Simulation summary

monoclinic HfO2 (P21/c), Cu on Hf's site, charge -2, 1 unpaired electron, Cu relaxed off the site | hybrid DFT (HSE06) | minimum copper–oxygen separation within the combined coordination environment of Cu and its starting site: 1.90 Å | radial force constant for the shortest Cu–O contact (counting O atoms neighbouring Cu or its unrelaxed site): 7.6 eV/Å² | copper–oxygen separation (2nd closest O atom neighbouring Cu or its initial position): 1.92 Å | longitudinal force constant between Cu and the 2nd nearest of the O atoms neighboring it or its starting site: 6.3 eV/Å² | Cu–O distance for the 3rd nearest O atom among the neighbors of Cu and of its initial site: 1.95 Å | stretching constant k(Cu–O) for the 3rd nearest O among atoms neighboring Cu or its starting site: 5.1 eV/Å²